Computed values

titanium disilicide (TiSi2) in #70, Ni interstitial migration, axes labelled in order of increasing length, a to c by PBEsol on r2SCAN geometries (remark: not checked against measurements) → 3D migration barrier 1.90 eV, formation energy of the highest transition state for Ni migration, referenced to bulk Ni 2.46 eV
O replacing N in the TaN(001) / a-SiO2 / TaN(001) stack with 4.0 O atoms per nm² in excess, at interface 1, in the electrode monolayer next to the oxide, with 5 Ta–defect bonds, 8.0×10¹³ cm⁻² by GGA-PBEsol (remark: one site in one model; not checked against measurements) → E^f at E_F of the metal electrode, vs. O2 and N2 molecules -1.64 eV
O_i in a-InGaZnO4 (quench rate 270 K/ps), at a site where it rests at charge 0 as a peroxide ion, with O bonded to Ga at 2.05 Å, and O bonded to Zn at 1.98 Å, In at 2.28 Å, In at 2.29 Å by HISS (remark: a learned potential made the glass; not checked against measurements, and a related check on crystals missed; one site in one model; includes a lasting rearrangement of the glass) → charge-state transition level (0/2-) under the CBM 1.70 eV, charge-state transition level (0/2-) referenced to the VBM 1.72 eV
solid Sn(C6H12NS2)2(C4H9)2 (C6H12NS2 has SMILES CCCCN(C)C(=S)[S-], C4H9 has SMILES [CH2-]CCC), molecular crystal, space group C2/c, 2 formula units per primitive cell by rev-vdW-DF2 → mass density 1.415 g/cm³, unique-axis length 7.036 Å, wavenumber of the softest optical mode at Γ 18 1/cm
aqueous half-reaction [MoF4(H2O)2] + e⁻ ⇌ [MoF4(H2O)2]⁻ by PBE0-D3(BJ)/SMD//B3LYP-D4 with no outer waters and a literature proton hydration energy (remark: the same calculation in ωB97M-V/SMD missed its lab check; the method's mean absolute error on like measurements is 0.38 V; a structure keeps a stray imaginary mode) → standard electrode potential vs SHE -0.41 V
bare W(110), reaction HfCp(NMe2)3 → C11H22HfN3* + H* (by C-H scission; HfCp(NMe2)3 = (cyclopentadienyl)tris(dimethylamido)hafnium) at a full inhibitor layer of trimethylamine (bound by NMe3 → C3H8N* + ½ H2; 3.4 per nm²), 1.48 nm² cell by r2SCAN+rVV10 (remark: not checked against measurements; a product has no bond to the surface, and might desorb; the inhibitors move aside, over an unknown barrier) → ΔE, separated reactants → adsorbed products 0.59 eV
gas-phase DEA channel TaCl(NH2) + e⁻ → TaCl⁻ + NH2 by ωB97M-V//ωB97X-D3(BJ) (remark: not checked against measurements; a ground state's spin is unsure; spin-contaminated) → thermochemical threshold E_th(0 K) 3.47 eV
V_O in amorphous In-Zn-O (In:Zn = 1:5 at. ratio), 150-atom supercell, sample 1 by DD-PBE0 + transition-state theory with r2SCAN prefactors (remark: a learned potential made the glass; not checked against measurements; corrected for the glass's own relaxation) → log10 D (cm²/s) at 100 °C, q = +2 -16.3, log10 D (cm²/s) at 200 °C, q = +2 -13.1, log10 D (cm²/s) at 300 °C, q = +2 -10.9, log10 D (cm²/s) at 400 °C, q = +2 -9.3
amorphous In-Ga oxide (In:Ga = 3:1), In atom (bonded to 5 O; to 6 O without the defect; 2.57 Å from the defect) at an O vacancy (charge +2; the missing O was bonded to 4 In; nearest metals In at 2.4 Å, In at 2.5 Å, In at 2.6 Å, In at 3.1 Å and In at 3.2 Å) by HSE06 on r2SCAN geometries (remark: such values missed their lab check, which had only other elements; a learned potential made the glass; includes a lasting rearrangement of the glass) → indium-115 quadrupolar coupling C_Q -209 MHz
gaseous BiCl2(NEtMe) by PBE0-D3(BJ) → electric dipole moment 4.02 D, HOMO energy level -6.75 eV, calculated E_LUMO − E_HOMO 5.07 eV, zero-point correction 294.2 kJ mol⁻¹, S°(298 K) 444 J/(mol K), harmonic wavenumber of the strongest infrared band 2989 1/cm
zinc-blende Si0.5Ge0.5 in #216, H–O defect pair (H_i–O_i), an ordered alloy, charge -1, atom: Si with 1 H at 1.59 Å, 1 O at 1.64 Å and 3 Ge at 2.36 to 2.58 Å, 1.6 Å from the defect by r2SCAN ΔSCF (remark: such values missed their lab check; one k-point can split like atoms by about 0.3 eV; the frozen core may make Si's shifts 10 to 20% too large) → Si 2p initial-state CLS vs. defect-free bulk -0.54 eV, final-state contribution to the Si 2p core-level shift relative to the perfect crystal 0.36 eV
gas-phase reaction SiMe3F → SiMe2F + Me by r2SCAN-D4//PBE0-D3(BJ) → BDE_298 368.7 kJ mol⁻¹
free-standing rs-MgO(110) (bulk space group Fm-3m, thickness of 10 cation layers), 2×2 cell of area 50 Å², 2 O on each side replaced one-for-one with NH by r2SCAN+rVV10 (remark: not checked against measurements) → longitudinal surface stress along the 5.92 Å edge of the surface cell (negative if compressive) -4.77 N/m, in-plane surface stress normal to the 5.92 Å lattice vector (positive = tensile) 4.74 N/m, magnitude of the shear component of the surface stress along the 5.92 Å axis 0.00 N/m
amorphous SiO2 with 1.4 free OH per nm², etch step (*O)3Si(OH) + HCl(g) → (*O)3SiCl + H2O(g) (HCl replacing OH), at the Si that starts bonded to O at 1.62, O at 1.64, O at 1.64 and O at 1.66 Å, whose 1.62 Å bond breaks, 1.45 nm² cell by r2SCAN+rVV10 (remark: one patch of a glass that a learned potential made; one site of one small amorphous model; other bonds change too; the surface is metastable, as it has a lower form) → new Si-Cl bond length in the product 2.03 Å
amorphous indium gallium zinc oxide with an atomic ratio of In:Ga:Zn = 2:2:1, O atom (neighbours Ga at 1.88 Å (which has 4 O), In at 2.08 Å (4 O), In at 2.15 Å (6 O), In at 2.40 Å (6 O)), melt-quench model no. 3, without defects, 1 eV smearing, energy calibration from the experimental ZnO peak position by r2SCAN with a full core hole (remark: not checked against measurements; a learned potential made the glass) → O K-edge absorption cross section at the 1st of 3 peaks 0.92 Mb, σ_abs at O K-edge peak 2 of 3 1.19 Mb, O K-edge absorption cross section at the 3rd of 3 peaks 0.55 Mb
uncovered (111) face of CoSi2 with a terminal silicon–cobalt–silicon trilayer, surface Co atom (bonded to H and 7 Si; 0.5 Å below the adsorbate-free surface's top heavy atom) beside reacted SiHMe3 (split into C3H9Si (on Co) and H (on Co and Si)), 0.91 nm⁻² coverage by RPBE ΔSCF on r2SCAN+rVV10 geometries (remark: its lab check passed, but had no case like this; other products may be lower) → Co 2p3/2 core-level shift with respect to the substrate line -0.11 eV
scission of the Si-N bond of Si(NH2)(OH)2-NHSiH3 (a Si3N4 model cluster) by OH⁻ in aqueous solution, associative attack at 1 molar etchant, with 3 more water molecules included explicitly by r2SCAN-D4/SMD//B3LYP-D4 (remark: this method missed its lab check; probably overstates the barrier, as another protonated group would leave first; ωB97M-V's Si-N barriers are far below those from measured etch rates) → Δ‡G at 25 °C (greatest increase from the reactants or any preceding local minimum) 48.8 kJ mol⁻¹, base-10 logarithm of the per-bond Eyring rate in s⁻¹ at 25 °C and an etchant concentration of 1 mol L⁻¹ 4.2
amorphous TiO2 with 4.1 OH per nm², reaction C4H12NSi* + H2 → C4H13NSi + H* at a full inhibitor layer of bis(dimethylamino)dimethylsilane (bound by SiMe2(NMe2)2 + H* → SiC4H12N* + C2H7N; 2.0 per nm²), 1.46 nm² cell, gas at 10 Pa by transition-state theory on optB88-vdW//r2SCAN+rVV10 (remark: r2SCAN+rVV10 missed its lab check on layers' densities and losses; one patch of a glass that a learned potential made; the saddle covers only part of the step; with estimated vibrations) → log10 of the surface reaction rate constant relative to the adsorbed state, k in s⁻¹, T = 250 °C -10.0
TiI4 + CH3OH → Ti(CH3O)I3 + HI protolysis transition state in the gas phase, singlet PES by ωB97X-D3(BJ) → imaginary frequency magnitude 930 1/cm, Hirshfeld group charge Q of the atoms originating from the first reactant -0.07 e
reaction Ru(chd)(CO)3* + O* → Ru(chd)(CO)2* + CO2* on Ru(0001) precovered with 7.5 O per nm², 1.59 nm² cell, chd: 1,3-cyclohexadiene by harmonic transition-state theory on RPBE//rev-vdW-DF2 (remark: the barrier may be too low, as DFT didn't follow the whole path; DFT didn't follow the whole path; may be too fast, as any rise to the separated fragments isn't counted) → log10 of the forward rate constant in s⁻¹ at 200 °C, per site at unit coverages -9.0, log10 of the forward rate constant in s⁻¹ at 300 °C, per site at unit coverages -5.1, log10 of the forward rate constant in s⁻¹ at 400 °C, per site at unit coverages -2.3
initially bare Al(110), after adsorbing 17.8 F per nm², removal of one surface atom as AlF(g), 0.90 nm² cell by RPBE//r2SCAN+rVV10 (remark: not checked against measurements; a rebuilt layer, which a real surface needn't reach; an upper bound) → ΔE_rem (minimum over sites found, any ligands supplied by the surface) 2.53 eV
freestanding (11-20)-oriented film of wurtzite ZnO (P63mc, 10 cation layers thick), adsorbate density 4 H2O/29 Å² on each face by r2SCAN+rVV10 (remark: not checked against measurements) → polar displacement in the middle of the film as a fraction of the bulk value, along the bulk displacement direction 100 %, in-plane cation–anion polar displacement magnitude δ_∥ at the film center 0.626 Å, absolute value of the out-of-plane polar displacement u_OOP (cations relative to anions, slab centre) 0.000 Å
InGaZnO4 (space group R3m) doped with 1.4×10²¹ cm⁻³ Sn on 11.1% of the In sites, gallium and zinc occupying different crystal layers, neutral dopant superlattice, r2SCAN cell parameters of the undoped host, SOC excluded by TASK on r2SCAN geometries (remark: not checked against measurements) → calculated energy gap of the pure host crystal 2.672 eV
SiHF3 adsorbed on Mo(110) by RPBE//rev-vdW-DF2 (remark: the same calculation in rev-vdW-DF2 missed its lab check; some starts fell apart, so it may be short-lived) → adsorption energy ΔE_ads (exothermic negative) 0.18 eV, formation energy E_f with respect to gaseous HF, SiH4 and H2 -3.34 eV